Simulation summary

crystal, symmetry, system, theory, remark, result
the reaction C2H2* → 2 CH* on Co/Si-terminated CoSi(100), -, -, rev-vdW-DF2, not checked against measurements, reaction energy at infinite separation of the adsorbed species 0.08 eV
α-Al2O3, R-3c, "Zr on Al's site, charge 0, spin 1/2, about C1 symmetry, nucleus: Al with 6 O at 1.84 to 1.97 Å, 3.57 Å from the atom with the most spin", HSE, the isotropic part lacks core polarization, ²⁷Al principal hyperfine constant A_ii (smallest in magnitude) 4.05 MHz; principal ²⁷Al hyperfine coupling of second-largest magnitude 4.14 MHz; largest-magnitude principal component of A(²⁷Al) 5.82 MHz